Simulation summary

CdPt5P (cadmium platinum phosphide) (P4/mmm) | PET-OMat-S (machine-learned potential) | E_form: -0.35 eV per atom
Sc5Co4Ni (P4/mmm), +0.8% uniaxial strain along [100] | DFT-PBEsol | lowest optical-branch frequency at the BZ center (negative for an imaginary mode): 65.15 1/cm
intermetallic Mg3Y2Hf (P4/mmm) | DFT-PBEsol | N(E) within ~0.2 eV of E_F: 1.086 states/eV per atom | G_Hill: 23.76 GPa | Young's modulus E in the Hill approximation: 61.76 GPa | single-crystal elastic constant C11: 64.15 GPa | single-crystal elastic constant C12: 45.26 GPa | single-crystal elastic constant C13: 47.11 GPa
intermetallic Ti2MoAl5 (I4/mmm) | DFT-PBEsol (remark: without LO-TO splitting) | highest Γ-point phonon frequency: 346 1/cm
Al2Se5 (I4/m), +1% biaxial strain in the (001) plane | PBEsol+D3(BJ)-ATM | V/N: 22.6 Å³/atom
SrMg2H6 (strontium magnesium hydride) (P4/mmm) | DFT-HSE06 | K_0: 43 GPa
AlB4P3As2 (R3m), at 3 GPa | PET-OMAD-S (machine-learned potential) (remark: without LO-TO splitting) | highest Γ-point phonon frequency: 768 1/cm
half-Heusler ScPtSb, -3% biaxial strain in the (110) plane, other dimensions held | SCAN+rVV10 | energy relative to the unstrained structure: 40.80 meV atom⁻¹ | mean in-plane stress σ_∥ (positive = tensile): -10.98 GPa
CaMg2WO6 (R3) | PET-OMAD-S (machine-learned potential) | single-crystal elastic constant C44: 61.70 GPa | frequency of the highest optical mode at Γ in the computed cell: 777.2 1/cm | isotropic Poisson ratio (VRH): 0.281 | v_L (polycrystal): 6.362 km s⁻¹ | v_t (polycrystal): 3.510 km s⁻¹ | θ_D from the mean sound velocity: 516.2 K
Ni2PdSi2 (nickel palladium silicide) (P4/mbm) | SevenNet-0 (machine-learned potential) | E_form: -0.55 eV per atom
ordered Cd0.75Hg0.25S0.5Se0.5 (P3m1) | PET-OMat-S (machine-learned potential) | lowest optical-branch frequency at the BZ center (negative for an imaginary mode): 24.19 1/cm | direction-averaged lattice contribution to the thermal conductivity at 300 K: 1.840 W/(m·K) | lattice thermal conductivity perpendicular to the c axis at 300 K: 2.040 W/(m·K) | lattice contribution to the c-axis thermal conductivity at 300 K: 1.438 W/(m·K) | isotropic average of the lattice thermal conductivity tensor at 300 K in the absence of isotopic disorder: 1.866 W/(m·K)
K3AuSeS (R3c) | DFT-r2SCAN | lowest optical-branch frequency at the BZ center (negative for an imaginary mode): 50.03 1/cm | ⟨ε_∞⟩: 3.432 | n_avg (long-wavelength limit, mean over directions): 1.853 | refractive index difference n_e − n_o: 0.342